First-principles data

Within PBEsol ΔSCF on r2SCAN geometries, an Al atom (bonded to 3 O at 1.74 to 2.04 Å and 1 N at 1.89 Å; 2.0 Å into the amorphous Al2O3 from the electrode's outer plane) in a stack of non-crystalline Al2O3 confined between the (001) faces of two TaN electrodes (remark: atoms' shifts narrowly missed their lab check; one small model of the interface; the stack has a lower, rebuilt form; the oxide's binding energies are probably too high) is found to have a core-level Al 2p binding energy (from the Fermi level, calibrated to one measured line) of 75.25 eV.